formula; space group; system; method; result
InGaZnO4 (IGZO); P2/m, #10; N_O-N_O complex, Ga and Zn ordered in rows, charge +3, spin 1/2, on the O site with 2 Ga and 2 Zn at a mean 1.99 Å and the O site with 1 Ga and 3 In at a mean 2.15 Å, about Cs symmetry; DD-PBE0 on HSE06 geometries; "spin population summed over all Ga atoms 0.05 electrons; spin population summed over all In atoms 0.03 electrons; spin population summed over all N atoms 0.79 electrons; spin population summed over all O atoms 0.09 electrons; spin population summed over all Zn atoms 0.03 electrons"
wurtzite gallium nitride; -; point defect Ti_Ga, spin-1/2 center with charge 0, near-Cs symmetry; HSE06; "spin population summed over all Ga atoms 0.05 electrons; spin population summed over all N atoms 0.06 electrons; spin population summed over all Ti atoms 0.88 electrons"